## Mo1 Pd1 Zr2 (P4/mmm)
r2SCAN results
enthalpy of formation: -0.34 eV per atom

## Ga4 Hf3 Pd2 (C2/m)
r2SCAN results
enthalpy of formation: -0.63 eV per atom

## Cu2 Mn1 S4 Si1 (I-42m)
r2SCAN results
enthalpy of formation: -0.71 eV per atom

## Ga1 Ni3 (P63/mmc)
r2SCAN results
enthalpy of formation: -0.26 eV per atom

## Na3YbCl6 (R3)
r²SCAN+rVV10 results
enthalpy of formation: -2.25 eV per atom

## Ba2BiPuO6 (C2/m)
r2SCAN results
enthalpy of formation: -2.70 eV per atom

## Fe4 Mo1 Pt5 (P4/mmm)
r2SCAN results
enthalpy of formation: -0.33 eV per atom

## Bi1 Mg1 Pt5 (P4/mmm)
r2SCAN results
enthalpy of formation: -0.40 eV per atom